compound & symmetry & case & method & remark & ¹⁰⁷Ag dipolar hyperfine coupling T (A$_∥$ = a$_{iso}$ + 2T) [MHz] \\
\hline
wurtzite ZnO & P63mc & Ag on Zn's site next to N on O's site, charge +1, spin 1/2, about Cs symmetry, nucleus: Ag with 1 N at 2.12 Å, 2 O at 2.32 to 2.33 Å and 1 Zn at 2.71 Å, part of the defect, 2.12 Å from the atom with the most spin & HSE06 & transition-metal guests' couplings missed their lab check; this charge is never the stable one; the ground state is unsure; the orbital term is left out, and may be large & 12.3 \\